compound, space group, functional, result
Al2ZnZr2, C2/m, r2SCAN, electric field gradient V_zz at Zn 3.29 ×10²¹ V/m²; Zn-site field-gradient asymmetry parameter 0.40; absolute value of the nuclear quadrupole coupling constant of zinc 9.70 MHz; highest nuclear quadrupole resonance frequency of zinc 2.83 MHz
FeK3F6, Fm-3m, r2SCAN+U, electric field gradient V_zz at Fe 0.00 ×10²¹ V/m²; electric field gradient V_zz at F 4.64 ×10²¹ V/m²; F-site field-gradient asymmetry parameter 0.00
TiAgAl2, P4/mmm, r2SCAN, electric field gradient V_zz at Ti 3.79 ×10²¹ V/m²; Ti-site field-gradient asymmetry parameter 0.00; absolute value of the nuclear quadrupole coupling constant of titanium 22.6 MHz; highest nuclear quadrupole resonance frequency of titanium 4.85 MHz; electric field gradient V_zz at Ag 2.27 ×10²¹ V/m²; Ag-site field-gradient asymmetry parameter 0.00
C5H5N3O, P21/c, r2SCAN+rVV10, electric field gradient V_zz at O -14.1 ×10²¹ V/m²; O-site field-gradient asymmetry parameter 0.44; absolute value of the nuclear quadrupole coupling constant of oxygen 8.75 MHz; highest nuclear quadrupole resonance frequency of oxygen 2.53 MHz